Task: estimate the r²SCAN+U result for CrAgF3 [C2/c, no. 15].
Answer: mean atomic volume 13 Å³ per atom